{"compound": "HfNbC2", "space_group": "P4/mmm", "system": "Ta replacing Hf (TaHf), sublattice concentration 1/8", "method": "r²SCAN", "unit cell dimension a [Å]": 3.212, "cell parameter along the c axis [Å]": 4.539, "⟨dNN⟩ (dopant site, 6-fold coordination) [Å]": 2.241, "ΔV/V (per-atom volumes) [%]": -0.680}
{"compound": "TaTi2Se6", "system": "2D sheet", "method": "r²SCAN", "unit cell dimension a [Å]": 3.545, "unit-cell parameter b [Å]": 18.43, "thickness d from the bottommost to the topmost atom [Å]": 3.144}
{"compound": "Zn3SeTe2", "space_group": "Cm", "system": "Ga replacing Zn (GaZn) (site 5 of 6), x_Ga = 5.56%", "method": "GGA-PBEsol", "unit cell dimension a [Å]": 15.53, "unit-cell parameter b [Å]": 4.212, "cell parameter along the c axis [Å]": 10.01, "⟨dNN⟩ (dopant site, 4-fold coordination) [Å]": 2.655, "ΔV/V (per-atom volumes) [%]": 0.944}
{"compound": "Ti3MoSi3Ge", "space_group": "Pmm2", "system": "(001) biaxial strain ε∥ = -2.4%, ordered-cell indexing", "method": "GGA-PBEsol", "unit cell dimension a [Å]": 3.415, "unit-cell parameter b [Å]": 4.316, "cell parameter along the c axis [Å]": 7.725}